DFT results

hexagonal Mg$_2$O$_8$Ti$_3$ (space group P6$_3$mc), H$_{i}$ center by r²SCAN with HSE06 band edges (remark: further charges may be stable) → emission FWHM at 300 K for hole capture in charge state 0 0.60 eV
TiSiO4 (space group F-43m), Al on Si's site by r²SCAN with HSE06 band edges (remark: further charges may be stable) → PL FWHM (300 K, electron capture, initial charge 0) 0.76 eV